ZrIrSb [F-43m], (331) surface | r2SCAN meta-GGA (remark: may be polar) | surface formation energy 1.89 J m⁻²
CrMgO4 [I4_1/a], (1 0 3) face, treated as non-magnetic | r2SCAN meta-GGA (remark: perhaps lowered by a distortion) | surface formation energy 0.28 J m⁻²
Ba15CaF24O4 [Cm], (0 1 0) face | r2SCAN meta-GGA | surface formation energy 0.46 J m⁻²
CGa3N3Si [Pmn2_1], (1 2 0) face | r²SCAN+rVV10 | surface formation energy 2.24 J m⁻²
Ir17La27Mn [P1], (-1 1 1) face | r2SCAN meta-GGA | surface formation energy 0.77 J m⁻²
La9Ni5O19 [Pmma], (0 1 0) face | r2SCAN meta-GGA | surface formation energy 1.39 J m⁻²
CdCu2GeSe3Te [Cm], (1 0 -1) face | r²SCAN+rVV10 (remark: may be polar) | surface formation energy 0.56 J m⁻²
Au6Pd [R-3m], (10-17) face | DFT (PBEsol) | surface formation energy 1.16 J m⁻²